DFT results

Compound & Space group & Functional & Result \\
\hline
MgSb2Se4 & C2/m & r2SCAN+rVV10 & nearest neighbours (Sb–Se) 2.62 Å; nearest neighbours (Mg–Se) 2.72 Å \\
TmSeO3F & P2_1/c & DFT (r2SCAN) & nearest neighbours (Se–O) 1.68 Å; nearest neighbours (Tm–F) 2.15 Å \\
BaNiRuO6 & C2 & r2SCAN+U & nearest neighbours (Ni–O) 1.83 Å; nearest neighbours (Ru–O) 1.84 Å; nearest neighbours (Ba–O) 2.65 Å \\
CdSb2O6 & P-31m & DFT (r2SCAN) & nearest neighbours (Sb–O) 1.99 Å; nearest neighbours (Cd–O) 2.34 Å \\
YLiS2 & R-3m & DFT (r2SCAN) & nearest neighbours (Y–S) 2.73 Å; nearest neighbours (Li–S) 2.74 Å \\
AgInS2O8 & C2/m & DFT (r2SCAN) & nearest neighbours (S–O) 1.44 Å; nearest neighbours (In–O) 2.12 Å; nearest neighbours (Ag–O) 2.39 Å \\
Ni2CaTeO6 & R3 & r2SCAN+U & nearest neighbours (Te–O) 1.94 Å; nearest neighbours (Ni–O) 2.01 Å; nearest neighbours (Ca–O) 2.23 Å \\
Co2La2O3Se2 & I4/mmm & DFT (r2SCAN) & nearest neighbours (Co–O) 2.03 Å; nearest neighbours (La–O) 2.38 Å; nearest neighbours (Co–Se) 2.67 Å \\
Zn3Pt & I4/mmm & DFT (r2SCAN) & nearest neighbours (Pt–Zn) 2.64 Å; nearest neighbours (Zn–Zn) 2.64 Å \\
Ru3TiBa4O12 & R-3m & DFT (r2SCAN) & nearest neighbours (Ti–O) 1.98 Å; nearest neighbours (Ru–O) 1.99 Å; nearest neighbours (Ba–O) 2.82 Å \\
MgS & R3m & DFT (r2SCAN) & nearest neighbours (Mg–S) 2.45 Å \\
WO2F2 & Cmcm & r2SCAN+rVV10 & nearest neighbours (W–O) 1.75 Å; nearest neighbours (W–F) 1.86 Å \\
AgIn3Se5 & P1 & r2SCAN+rVV10 & nearest neighbours (In–Se) 2.56 Å; nearest neighbours (Ag–Se) 2.61 Å \\
FeB2F8 & C2/m & r2SCAN+U+rVV10 & nearest neighbours (B–F) 1.35 Å; nearest neighbours (Fe–F) 2.02 Å \\
SrCa3V4O12 & Pm & r2SCAN+U & nearest neighbours (V–O) 1.83 Å; nearest neighbours (Ca–O) 2.34 Å; nearest neighbours (Sr–O) 2.48 Å \\
GaGeO3 & P-31m & DFT (r2SCAN) & nearest neighbours (Ge–O) 1.79 Å; nearest neighbours (Ga–O) 1.97 Å \\
Zr2SrBaO6 & Cmmm & DFT (r2SCAN) & nearest neighbours (Zr–O) 2.09 Å; nearest neighbours (Sr–O) 2.73 Å; nearest neighbours (Ba–O) 2.77 Å \\
Ta3O7F & Cmmm & DFT (r2SCAN) & nearest neighbours (Ta–O) 1.92 Å; nearest neighbours (Ta–F) 2.12 Å \\
Ba2BiSbO6 & Fm-3m & DFT (r2SCAN) & nearest neighbours (Sb–O) 1.99 Å; nearest neighbours (Bi–O) 2.30 Å; nearest neighbours (Ba–O) 3.04 Å \\
NaBa3TaO6 & R-3c & DFT (r2SCAN) & nearest neighbours (Ta–O) 2.01 Å; nearest neighbours (Na–O) 2.45 Å; nearest neighbours (Ba–O) 2.70 Å \\
TeS2O8 & C2/m & r2SCAN+rVV10 & nearest neighbours (S–O) 1.42 Å; nearest neighbours (Te–O) 2.15 Å \\
GaF3 & Cmcm & DFT (r2SCAN) & nearest neighbours (Ga–F) 1.89 Å \\
LiAuF6 & R-3 & DFT (r2SCAN) & nearest neighbours (Au–F) 1.91 Å; nearest neighbours (Li–F) 2.02 Å \\
SrLiP & P6_3/mmc & DFT (r2SCAN) & nearest neighbours (Li–P) 2.52 Å; nearest neighbours (Li–Sr) 3.23 Å \\
tetragonal Cu2S & - & DFT (r2SCAN) & nearest neighbours (Cu–S) 2.27 Å \\
Cr2CaO4 & Pnma & r2SCAN+U & nearest neighbours (Cr–O) 1.98 Å; nearest neighbours (Ca–O) 2.35 Å \\
SrMo3O14P2 & P2_1/m & r2SCAN+U & nearest neighbours (P–O) 1.51 Å; nearest neighbours (Mo–O) 1.68 Å; nearest neighbours (Sr–O) 2.53 Å \\
CeP & Fm-3m & r2SCAN+rVV10 & nearest neighbours (Ce–P) 2.95 Å \\
CaVP2O8 & C2/m & r2SCAN+U & nearest neighbours (P–O) 1.50 Å; nearest neighbours (V–O) 1.83 Å; nearest neighbours (Ca–O) 2.37 Å \\
Sc4Ge2O & I4/mmm & DFT (r2SCAN) & nearest neighbours (Sc–O) 2.08 Å; nearest neighbours (Sc–Ge) 2.78 Å \\
ordered MgTe0.75Se0.25 & P-4m2 & r2SCAN+rVV10 & nearest neighbours (Mg–Se) 2.61 Å; nearest neighbours (Mg–Te) 2.77 Å \\
ZrCuSiP & P4/nmm & DFT (r2SCAN) & nearest neighbours (Cu–P) 2.40 Å; nearest neighbours (Si–Si) 2.53 Å; nearest neighbours (Zr–P) 2.71 Å \\